Simulation summary

According to rev-vdW-DF2//r²SCAN+rVV10, a neutral Be atom on Ga's site in clean (110) face of GaSb (1.58 nm² surface cell) (remark: r2SCAN+rVV10 missed its lab check) has a segregation energy from the sixth atomic layer to the top atomic layer (negative if favourable) of 0.44 eV, a segregation energy from the sixth atomic layer to the second atomic layer (negative if favourable) of 0.17 eV, a segregation energy from the sixth atomic layer to the third atomic layer (negative if favourable) of 0.03 eV and a segregation energy from the sixth atomic layer to the fourth atomic layer (negative if favourable) of 0.01 eV.